First-principles data

## 1T-iridium ditelluride
PBEsol results
net magnetic moment: 0.00 μB per atom

## Mg₁₇Zn₁₂ [#217]
r2SCAN results
net magnetic moment: 0.00 μB per atom

## IrMgSi [#62]
r2SCAN results
net magnetic moment: 0.00 μB per atom

## Bi₄Br₁₀Ca₁₂Se₂Sr [#139]
r2SCAN results
net magnetic moment: 0.00 μB per atom

## bismuth vanadium tetraoxide (BiVO₄) [#60]
r2SCAN results
net magnetic moment: 0.00 μB per atom

## Ni4Al4O4(AsO3)(AsO4)3 [P1]
r²SCAN+U results
net magnetic moment: 0.00 μB per atom

## Ir₃Rh₂ [#139]
r2SCAN results
net magnetic moment: 0.00 μB per atom

## Cl₆OsTi [#43]
r²SCAN+U results
net magnetic moment: 0.00 μB per atom

## Al₆Ba₄O₁₄ [#42]
r2SCAN results
net magnetic moment: 0.00 μB per atom

## ordered Mg₀.₁₂₅Cd₀.₈₇₅Te [#216]
r²SCAN+rVV10 results
net magnetic moment: 0.00 μB per atom

## Be₃CdS₄ [#121]
r²SCAN+rVV10 results
net magnetic moment: 0.00 μB per atom

## Al₂GeLi₂Te₆ [#122]
r²SCAN+rVV10 results
net magnetic moment: 0.00 μB per atom

## Al₂CoGa [#136]
r²SCAN+rVV10 results
net magnetic moment: 0.00 μB per atom

## Sr2Pd3H9 [P4/mmm]
r2SCAN results
net magnetic moment: 0.00 μB per atom

## zinc tin diphosphide (ZnSnP₂) [#156]
r²SCAN+rVV10 results
net magnetic moment: 0.00 μB per atom

## Bi₃Li₃O₁₂Te₂ [#230]
r2SCAN results
net magnetic moment: 0.00 μB per atom